{"formula": "amorphous Ba0.5Ti0.5O0.91N0.39 on 4H-SiC", "xc": "r2SCAN", "remark": "a learned potential made the glass", "dielectric layer mass density [g/cm³]": 4.43, "electronic dielectric constant of the gate insulator": 4.21}